According to PBEsol ΔSCF on r2SCAN+rVV10 geometries, a surface O atom (bonded to H and Si, and to Ta of the adsorbate; donating an H bond to O; 0.1 Å below the adsorbate-free surface's top heavy atom) beside intact adsorbed TaCl5 on amorphous SiO2 with 4.1 OH per nm² (coverage 0.69 per nm²) (remark: its lab check passed, but had no case like this; one small patch, and a learned potential made the glass; the surface is metastable, as it has a lower form) has an O 1s BE (vs. E_vac of the adsorbate-free surface, one-point calibration to experiment) of 538.62 eV and an O 1s binding energy shift relative to the substrate peak of 0.46 eV.
At the HSE06 ΔSCF on r2SCAN+rVV10 geometries level, a surface O atom (bonded to H and Al, and to Al of the adsorbate; accepting an H bond from O, donating an H bond to O; 0.4 Å above the adsorbate-free surface's top heavy atom) beside intact adsorbed AlMe on hydroxyl-terminated α-Al2O3(0001) at a bridging OH coverage of 15.3 nm⁻² (adsorbed at an areal density of 0.73/nm²) (remark: its lab check passed, but had no case like this; at best metastable, as a reacted form is lower; a bond of the surface opens) shows an O 1s BE (vs. E_vac of the adsorbate-free surface, one-point calibration to experiment) of 535.24 eV and an O 1s binding energy shift relative to the substrate peak of 1.09 eV.
According to HSE06 ΔSCF on r2SCAN+rVV10 geometries, an O atom (bonded to C, and to Hf of the surface) of intact adsorbed tBuCOOH on HfO2(-111) (monoclinic, hydroxylated, 2.3 terminal OH nm⁻² + 2.3 bridging OH nm⁻²) (adsorbed at an areal density of 0.76/nm²) (remark: its lab check passed, but had no case like this; at best metastable, as a reacted form is lower) has an O 1s BE (vs. E_vac of the adsorbate-free surface, one-point calibration to experiment) of 537.25 eV and an O 1s binding energy shift relative to the substrate peak of 2.06 eV.